When the gas-phase reaction InCl3(CO) → InCl3 + CO is calculated with PBE0-D3(BJ), the r(In-C), leaving ligand, reactant geometry is 2.579 Å, the total Wiberg-Mayer bond index to the leaving ligand is 0.33, the inverse compliance constant of the breaking bond is 25 N/m, the Bader charge of the leaving ligand in the reactant is 0.06 e and the unrelaxed electronic dissociation energy is 41 kJ mol⁻¹.

When the gas-phase reaction InHMe2 → InHMe + Me is calculated with PBE0-D3(BJ), the r(In-C), leaving ligand, reactant geometry is 2.159 Å, the total Wiberg-Mayer bond index to the leaving ligand is 0.87, the inverse compliance constant of the breaking bond is 190 N/m, the Bader charge of the leaving ligand in the reactant is -0.40 e and the unrelaxed electronic dissociation energy is 308 kJ mol⁻¹.